Calculated properties

formula & symmetry & case & theory & remark & result \\
\hline
one helium atom introduced into the amorphous WSi2 structure & - & in one cell, at the most stable site, with nearby atoms Si 2.50, Si 2.50, Si 2.58, Si 2.59, Si 2.61, Si 2.62, Si 2.62, W 2.94, W 2.95, W 3.32, W 3.32, W 3.52 Å away & DFT (r2SCAN) & a learned potential made the glass & He net atomic charge (Bader partitioning) -0.09 e; rough estimate of the partial volume of helium 4.1 Å^3; maximum host-atom displacement (Si atom) 0.21 Å \\
Si & No. 227 & cleavage through a sheet of interstitial Fe in the (111) plane, 1 Fe per 4 primitive in-plane unit cells (planar density 1.95 × 10¹⁴ cm⁻²), electrically neutral cell, cleaved between layers initially 2.36 Å apart, Fe on the relaxed fracture surface & DFT (r2SCAN) & - & partial charge on iron from Bader analysis 0.50 e; minimum Fe-Si distance 2.381 Å; vertical position of Fe with respect to the outermost host atom (positive outward) 0.91 Å; local magnetic moment on Fe 3.23 μ_B \\
bare GeO2(110) in the rutile structure & - & ordered monolayer of the sulfonic acid C12H26O3S (R-SO3H → RSO3* + H*, R = dodecyl, H* on a surface anion), 4.2 molecules/nm², 3 per cell & rev-vdW-DF2 & this kind of calculation missed its lab check; sensitive to the slab's thickness; such changes were mostly too negative; not every molecule is bonded to the surface & change in work function after coating, taken as the vacuum-level step with band bending neglected -1.20 eV \\
diffusion of the pair of substitutional Cl and a vacancy on Si sites along the (211) twin boundary in C11b MoSi2 & - & - & DFT (r2SCAN) & not checked against measurements & [1-20] migration barrier 2.67 eV; [21-5] migration barrier 2.67 eV; minimum migration barrier over directions, relative to the bulk value 1.15 eV \\